DFT results

TaSiGe2 (No. 115) was studied in r2SCAN, where its calculated density equals 6.306 g/cm3, its mean nearest-neighbour distance equals 2.449 Å, its average distance between Si and its 4 nearest neighbours equals 2.417 Å and its average distance between Ta and its 4 nearest neighbours equals 2.543 Å.

Within r2SCAN, InGaS2 (I4/mcm) is found to have a calculated density of 4.400 g/cm3, a mean nearest-neighbour distance of 2.487 Å, an a-axis lattice constant of 7.851 Å, a unit cell dimension c of 6.090 Å and an average distance between S and its 2 nearest neighbours of 2.301 Å.